Calculated properties

| crystal | space group | case | method | result |
|---|---|---|---|---|
| monoclinic PtNi5 | P2/m | uniaxially strained by +0.75% along [010] | MEAM (force field) | E_strain 0.557 meV atom⁻¹; uniaxial tensile stress (negative in compression) 1.992 GPa |
| trigonal ordered Sn0.25Si0.25Ge0.5 | P3m1 | (0001) biaxial strain, ε = +0.75% | GFN1-xTB (tight binding) | E_strain 0.835 meV atom⁻¹; ⟨σ_∥⟩ (tension positive) 0.805 GPa |
| rhombohedral ScInGa2O6 | R3 | (0001) biaxial strain, ε = +0.75% | DFT (r2SCAN) | E_strain 1.532 meV atom⁻¹; ⟨σ_∥⟩ (tension positive) 3.132 GPa |
| AsF5 | I4/m | +1% biaxial strain in the (001) plane, other dimensions held | rev-vdW-DF2 | E_strain -0.017 meV atom⁻¹; ⟨σ_∥⟩ (tension positive) 0.200 GPa |